DFT results

According to PBE0-D3(BJ)//ωB97X-D3(BJ), the gas-phase dissociative ionization e⁻ + Y(SiH3)Cl2 → YCl2 + SiH3⁺ + 2 e⁻ (remark: not checked against measurements) has a thermochemical onset at 0 K of 10.62 eV.

According to r²SCAN+rVV10, Pca21-phase ZrO2 in which Ce fills adjacent cation planes normal to b in turn, on 6.25% of the cation sites (stress-free, Zr30Ce2O64 cell, uniform polarization reversal through the tetragonal structure) has a volume per cation at the transition state of 34.42 Å3 and a theoretical band gap E_g (at the transition state) of 2.63 eV.

According to harmonic transition-state theory on r²SCAN+rVV10//rev-vdW-DF2, surface decomposition of SiH3F* to SiH3* + F* on the Si termination of Mo5Si3(110) (remark: the same calculation in rev-vdW-DF2 missed its lab check on barriers; it probably has a faster way to split) has a base-10 logarithm of the forward reaction rate constant in s⁻¹ at 200 °C of -0.8, a base-10 logarithm of the forward reaction rate constant in s⁻¹ at 300 °C of 1.6, a base-10 logarithm of the forward reaction rate constant in s⁻¹ at 400 °C of 3.2, a log₁₀(k_−1/s⁻¹), reverse step, per site with θ = 1 for each reacting adsorbate, T = 300 °C of 0.9 and a log10 of the reactive sticking coefficient at 300 °C of -2.8.

According to PBE0-D3(BJ)/SMD//B3LYP-D4, aqueous Si–O bond cleavage in the low-k SiCOH model cluster Si(OSiH3)2(CH3)–OSiH3 by H2O with the assistance of ethylenediamine (3 further explicit waters, etchant at 1 mol/L, an alternative to the lowest path found, associative path) (remark: this method missed its lab check) has a Gibbs free energy of activation ΔG‡ at 25 °C for the greatest climb from the reactants or any previously reached minimum of 71.7 kJ/mol.

According to r2SCAN, an O atom (bonded to 3 In and 1 Zn; 3.15 Å from the defect) at interstitial H (charge +1; as a hydroxyl; nearest metals Zn at 2.5 Å, In at 2.6 Å, In at 2.6 Å, Zn at 2.6 Å and Zn at 2.9 Å) in amorphous In-Zn oxide (In:Zn = 1:1) (remark: not checked against measurements; a learned potential made the glass; includes a lasting rearrangement of the glass; without the cell's charged background, about 0.2 eV higher per unit of positive charge; with the core hole its sign may differ) has an initial-state O 1s core-level shift (CLS) from the mean O binding energy in the defect-free film of 0.09 eV and an initial-state chemical shift of the O 1s XPS binding energy from the same atom's defect-free value of 0.09 eV.

According to scalar-relativistic MP2, an isolated neutral Co–Re atom pair (lowest electronic state found, relative to the separate atoms) (remark: not checked against measurements) has an interatomic potential at 0.3 Å of 11010.1 eV and an interatomic potential at 0.35 Å of 7267.7 eV.

At the HISS level, Cl on O's site in amorphous In-Ga-Zn oxide (In:Ga:Zn = 10:1:1) (at an O site originally bonded to In at 2.01 Å, In at 2.12 Å, In at 2.14 Å, Fermi level at the conduction band minimum, against ½Cl2 and ½O2) (remark: a learned potential made the glass; not checked against measurements; one site in one model) shows a defect formation energy E^f[X^q] for q = +1 of 1.68 eV and a defect formation energy E^f[X^q] for q = -1 of 2.69 eV.

According to r²SCAN with HSE06 band edges, interstitial W in monoclinic ZrO2 (space group P21/c) (in the growth that favours it most, with chemical potentials relative to the elements of 0 eV for W) (remark: a lower state may be missing; an unsure finite-size correction; not checked against measurements) has a formation energy E_f of the defect with charge +6 for a Fermi level at the top of the valence band of -9.79 eV, a formation energy E_f of the defect with charge +5 for a Fermi level at the top of the valence band of -8.62 eV and a formation energy E_f of the defect with charge +4 for a Fermi level at the top of the valence band of -6.68 eV.